| crystal | system | method | remark | result |
|---|---|---|---|---|
| Si vacancy with added 3 H near the interface of Si$_4$O$_5$N$_2$ on Si(001) | 1.0 Å into the Si from interface 1 | DFT (r2SCAN) | one site in one model; not checked against measurements | ΔE$_{pass}$ (molecular H$_2$ reference, E$_F$ at Si midgap, negative if exothermic) -1.66 eV |
| substitutional Al on the Si site with added H near the SiO$_2$/4H-SiC{0001} interface | 0.6 Å into the 4H-SiC from interface 1, the Si face, (0001), of 4H-SiC against SiO2 | DFT (r2SCAN) | one site in one model; its depth differs with its charge; not checked against measurements | energy of the passivation reaction with atoms taken from or returned to H$_2$ molecules, for a Fermi level in the middle of the 4H-SiC band gap (negative when exothermic) -0.09 eV |
| Ga vacancy with added 2 H near the interface of SiO2 on the polar faces of GaN | 3.3 Å into the GaN from interface 1, the Ga face, (0001), of GaN against SiO2 | hybrid DFT (HSE06) | one site in one model; not checked against measurements | E$_{pass}$ (vs. H$_2$ molecules, E$_F$ at GaN midgap, exothermic if negative) -5.20 eV |
| near-interfacial B_Si defect with H incorporated in Si$_3$N$_4$-on-Si(001) | 0.7 Å into the Si from interface 1 | hybrid DFT (HSE06) | one site in one model; includes a wider rearrangement of the stack; not checked against measurements | ΔE$_{pass}$ (molecular H$_2$ reference, E$_F$ at Si midgap, negative if exothermic) -0.57 eV |